Calculated properties

At the HSEsol level, the (100) surface of MnCo3 [I4/mmm] (8.6 Å film) (remark: doubtful: it includes the strain energy of another functional's geometry) shows a surface energy σ of 1.73 J m⁻².

According to DFT-LDA, the (001) surface plane of Pd6CuAl2 [Fmmm] (12.1 Å thick) (remark: doubtful: it includes the strain energy of another functional's geometry) has a surface energy σ of 1.91 J m⁻².

According to HSE06 hybrid DFT, the (100) surface plane of BaZrIr [P4/nmm] (9.3 Å thick) (remark: doubtful: it includes the strain energy of another functional's geometry) has a surface energy σ of 0.98 J m⁻².

According to r2SCAN meta-GGA, the (010) surface plane of AgNi2GaF8 [Cmmm] (10.1 Å thick) has a surface energy σ of 0.41 J m⁻².

According to r2SCAN meta-GGA, the (10-10) surface plane of Sc3Ru2PdIn3 [P-62m] (13.2 Å thick) has a surface energy σ of 1.42 J m⁻².

At the DFT (PBEsol) level, the (010) surface plane of MoNiB2 [P21/m] (7.6 Å thick) shows a surface energy σ of 3.51 J m⁻².

At the HSE06 hybrid DFT level, the (010) surface plane of Ti3Ir2NiInAl2 [Amm2] (18.7 Å thick) (remark: doubtful: it includes the strain energy of another functional's geometry) shows a surface energy σ of 2.93 J m⁻².

According to SevenNet-0 (machine-learned potential), the (110) surface plane of MgZrPtAg [F-43m] (9.3 Å thick) has a surface energy σ of 0.97 J m⁻².

At the DFT (PBEsol) level, the (001) surface plane of Ta3Zn2N [P4132] (3.5 Å thick) shows a surface energy σ of 2.96 J m⁻².

At the r2SCAN meta-GGA level, the (110) surface plane of RhPtCu4 [P4/mmm] (3.8 Å thick) shows a surface energy σ of 1.98 J m⁻².

According to HSE06 hybrid DFT, the (010) surface of LaSeO3F [P-1] (13.4 Å film) has a surface energy σ of 0.51 J m⁻².

At the r2SCAN meta-GGA level, the (100) surface plane of ScZrTaO6 [P42nm] (4.8 Å thick) shows a surface energy σ of 1.23 J m⁻².

According to r2SCAN meta-GGA, the (110) surface of Ca2ZnGa6 [C2/m] (20.1 Å film) has a surface energy σ of 0.84 J m⁻².

At the PET-OMat-S (machine-learned potential) level, the (100) surface plane of ErMn2Si2 [I4/mmm] (7.7 Å thick) shows a surface energy σ of 1.98 J m⁻².

At the HSEsol level, the (11-20) surface of HfZrNb2N4 [P3m1] (6.1 Å film) (remark: doubtful: it includes the strain energy of another functional's geometry) shows a surface energy σ of 2.77 J m⁻².

At the HSE06 hybrid DFT level, the (110) surface of HfZr5Ru4 [P4/mmm] (4.6 Å film) (remark: doubtful: it includes the strain energy of another functional's geometry) shows a surface energy σ of 1.99 J m⁻².